## P-covered Rh(100) surface (atomic P adlayer), surface cell area 1.16 nm²
RPBE//rev-vdW-DF2 results
remark: a forced packing, past saturation
average formation energy per adsorbate at a coverage of 14.6 nm⁻², relative to gas-phase PH₃ and H₂: -0.87 eV
average formation energy per adsorbate at a coverage of 16.3 nm⁻², relative to gas-phase PH₃ and H₂: -0.66 eV

## NH/η2-CuAl(001) (Al/Cu-terminated, b < c < a setting), surface cell area 1.23 nm²
rev-vdW-DF2 results
remark: not checked against measurements; the surface itself rearranges
average formation energy per adsorbate at a coverage of 8.1 nm⁻², relative to gas-phase NH₃ and H₂: -0.71 eV
average formation energy per adsorbate at a coverage of 9.7 nm⁻², relative to gas-phase NH₃ and H₂: -0.67 eV